Calculated properties

Cu2HgGeSe3S [Cm] was studied in r2SCAN meta-GGA, where its rigidity modulus equals 25 GPa and its elastic modulus (E) equals 68 GPa.
orthorhombic Ba₁₁Sb₁₀ [Immm] was studied in r2SCAN+rVV10, where its rigidity modulus equals 19 GPa and its elastic modulus (E) equals 48 GPa.
Within B3LYP, monoclinic In₈MnSi₇O₂₈ [Cm] is found to have a formation energy per atom of -2.31 eV per atom.
tetragonal Cd₉Hg₂Sr [I4₁/amd] was studied in r2SCAN meta-GGA, where its bulk modulus B_0 equals 54 GPa.
Ruddlesden–Popper TiNdNaO₄ [P4/nmm] was studied in TASK (remark: 4f levels left out), where its calculated difference between the minimum direct gap and the fundamental gap with the TASK functional equals 0.07 eV.
Within r2SCAN+U, SmTiO3 [Pnma] is found to have a formation energy per atom of -3.57 eV per atom.
Within r2SCAN meta-GGA, orthorhombic Al₂Mg₅(0 2 1) surface [Ibam] is found to have a surface energy per unit area of 0.81 J/m^2.
tetragonal Sn₂Ba₃(1 0 0) surface [P4₃2₁2] was studied in r2SCAN+rVV10, where its surface energy per unit area equals 0.71 J/m^2.
Within r2SCAN+U, monoclinic Ni₇SrGe₁₂O₃₂ [Cm] is found to have a formation energy per atom of -1.73 eV per atom.
monoclinic ordered GdI₀.₅Cl₂.₅ [Pm] was studied in r2SCAN meta-GGA, where its rigidity modulus equals 11 GPa and its elastic modulus (E) equals 26 GPa.
Within the study of doping limits (r2SCAN+rVV10, against HSE06's band edges), orthorhombic SnCdSbP [I2₁2₁2₁] is found to have a p-type pinning level E_pin − E_VBM of -0.12 eV and an n-type doping limit (E_CBM − E_F) of -0.48 eV.
Within r2SCAN meta-GGA, Ni3Sn-type AlLa₃ is found to have a rigidity modulus of 20 GPa and an elastic modulus (E) of 52 GPa.
hexagonal Nb₃MnS₆ [P6₃22] was studied in r2SCAN meta-GGA, where its volume equals 18.4 Å3/atom.
TiMnIr2 [P4/mmm] was studied in r2SCAN meta-GGA, where its calculated density equals 14.14 g/cm^3, its ΔE vs. competing phases equals -54 meV per atom, its crystal binding energy relative to isolated atoms equals 6.32 eV per atom and its Fermi-level density of states equals 0.31 per eV per atom.
Within r2SCANh, trigonal Ta₁₆TiBa₇O₄₈ [P3̄1m] (remark: the magnetic order is undecided) is found to have a maximum local magnetic moment of 1.63 Bohr magnetons and a spontaneous magnetization of 0.02 T.
cubic SnPtTe(2 1 0) surface [P2₁3] was studied in r2SCAN meta-GGA, where its surface energy per unit area equals 0.90 J/m^2.
Within r2SCAN meta-GGA, cubic Hf₃ScO [Pm3̄m] is found to have a rigidity modulus of 70 GPa and an elastic modulus (E) of 177 GPa.
Within r2SCAN meta-GGA, α-NbBiO₄(1 2 1) surface is found to have a surface energy per unit area of 0.72 J/m^2.
hexagonal Bi₂Si₃O₉ [P6₃/m] was studied in HSE06 hybrid DFT, where its calculated energy band gap equals 5.27 eV.
rhombohedral WSrBa₂O₆(0001) surface [R3̄] was studied in r2SCAN meta-GGA, where its surface energy per unit area equals 1.03 J/m^2.
BiCdSe2Br [Pnma] was studied in HSE06 hybrid DFT, where its calculated minimum vertical gap between the valence and conduction bands equals 2.20 eV and its calculated fundamental gap including spin–orbit effects equals 1.68 eV.
Within r2SCAN+rVV10, the point defect Clᵢ in trigonal In₂Te [P3̄m1] (remark: with the framework broken) is found to have a single-atom chlorine binding energy in the host of 1.00 eV.
cubic SnZrCu₂(1 1 1) surface [Fm3̄m] was studied in r2SCAN meta-GGA, where its E_vac − E_F equals 4.81 eV.
Within r2SCAN meta-GGA, alpha-AuTi(1 1 0) surface is found to have an E_vac − E_F of 4.56 eV.